First-principles data

According to HSE06 ΔSCF on r2SCAN geometries, a Zn atom (neighbours O at 1.97, 2.00 and 2.04 Å; H at 1.63 Å; nearest metal Zn at 2.67 Å; 1.63 Å from the defect) at an O vacancy holding two H (charge +2; as one H on metal and a hydroxyl; the missing O was bonded to 2 In and 2 Zn; nearest metals Zn at 1.9 Å, Zn at 2.0 Å, In at 2.3 Å, In at 2.7 Å and Ga at 3.5 Å) in amorphous InGaZnO4 of low density (5.24 g/cm³) (remark: not checked against measurements; a learned potential made the glass; without the cell's charged background, about 0.2 eV higher per unit of positive charge) has a ΔBE(Zn 2p) relative to the Zn mean in the defect-free film of 0.64 eV.